Calculated properties

Sc₂TiO₅ in Pnma; HSE06; calculated least direct gap 4.91 eV; calculated band gap with spin-orbit coupling 4.87 eV
Mg₉Ag₁₁In₄ in Cmmm; r²SCAN; formation energy -0.1 eV per atom
Hf₂ZnN in P6₃/mmc; r²SCAN; field gradient Vzz (Hf) 9.21 ×10²¹ V/m²; field gradient's asymmetry (Hf) 0.00; quadrupole coupling size (Hf) 751 MHz; highest NQR line (Hf) 161 MHz; field gradient Vzz (Zn) -11.5 ×10²¹ V/m²; field gradient's asymmetry (Zn) 0.00
KCoOsP₂ in I4̄m2; r²SCAN; electrons per atom (filled shells, P 3p) 3.7; band centre from the Fermi level (filled shells, P 3p) -4.17 eV
RhPdSi in F4̄3m; r²SCAN; colour CIELAB (L*) 80; colour CIELAB (a*) -4; colour CIELAB (b*) 11; colour CIELAB (C*) 12
Na₄YSc₃Se₈ in R3̄m; r²SCAN + SOC; valence spin splitting 0.00 meV; valence spin splitting coefficient α 0.00 eV Å; conduction spin splitting 0.00 meV; conduction spin splitting coefficient α 0.00 eV Å
SrGeIrO₅ in C2/c; r²SCAN; electrons per atom (filled shells, O 2p) 5.0; band centre from the Fermi level (filled shells, O 2p) -4.44 eV
Cr₃Al₄ in I4/mmm; r²SCAN; formation energy -0.1 eV per atom
RhTh₄Se₂S in P2/m; r²SCAN+rVV10; volume 26 Å³ per atom
Lu₅Sn₃O in I4/mcm; r²SCAN; volume 24 Å³ per atom
Sr₂Pt₄GaSn₃ in P4̄m2; r²SCAN; reflectance (450 nm) 49 %; reflectance (550 nm) 62 %; reflectance (633 nm) 64 %; reflectance (650 nm) 63 %
Cs₂SrThO₄ in P2/m; HSE06; calculated least direct gap 3.70 eV; calculated band gap with spin-orbit coupling 3.56 eV; calculated least direct gap with spin-orbit coupling 3.58 eV